According to r2SCAN+rVV10, a neutral Co-on-Fe antisite in FeCoHfSi₂ (space group I4̄m2) (pure-element reservoirs, 25-atom supercell) has a formation energy of -0.61 eV. At the SevenNet-0 (machine-learned potential) level, TiCo₈ (space group I4/mmm) shows a volume per atom of 11.1 A^3/atom.